DFT results

Crystal, Symmetry, System, Theory, Result, expt.
zirconia (ZrO2), "I41/amd, No. 141", on the lattice of TiO2, PBE, lowest zone-centre optic mode frequency (negative when imaginary) -197.4 1/cm; ⟨ε_∞⟩ 4.512; directionally averaged long-wavelength refractive index 2.124; optical anisotropy Δn (n_e − n_o) -0.104, "unstrained ZrO2 (baddeleyite, P21/c): size of the birefringence = 0.07 (greatest minus least index); unstrained ZrO2 (phase not stated): electronic permittivity = 4.8 (from refractive index squared), refractive index = 2.19"
SnCuO2, P4mm, -, optB88-vdW, lowest zone-centre optic mode frequency (negative when imaginary) 154.3 1/cm, -